Computed values

crystal; space group; system; method; result
Pd7Ge; Fm-3m; -; DFT-PBEsol; electronic DOS in a window of about ±0.4 eV centered on the Fermi energy 1.116 states/eV per atom
Co2PtNi2Al5; -; slab cut parallel to the (101) plane, thickness: approx. 8 Å, indexing: ordered cell; DFT-PBEsol; "unit-cell parameter a 2.814 Å; b-axis length 15.48 Å; mean nearest-neighbour (NN) spacing 2.434 Å; separation of the outermost nuclei along the surface normal 8.026 Å"
RbMgCrBr6; P312; -; HISS; calculated energy band gap 3.77 eV
Ti2Nb2C3N; R-3m; (11-20) facet, 7.7 Å thick film; optB88-vdW; electronic DOS in a window of about ±0.2 eV centered on the Fermi energy 0.393 states/eV per atom
Ga4Al3P7; Imm2; -; mBEEF; "calculated widest gap in the density of states around EF 2.189 eV; calculated electronic gap between occupied and empty levels 2.189 eV"
ordered FeGa0.2Al0.8; P4/mmm; -; DFT-PBEsol; "shear sound speed (polycrystalline) 4.033 km s⁻¹; Debye characteristic temperature from elastic data 590.9 K"
Ni2GaSi; P4/mmm; -; PBEsol+DMFT; "largest long-lived d-shell local moment in the paramagnetic state 0.000 μB; max. instantaneous d moment 0.947 μB"
Y6AlSb2; P-62m; (10-10) facet, 7.1 Å thick film; HSEsol; electronic DOS in a window of about ±0.2 eV centered on the Fermi energy 0.733 states/eV per atom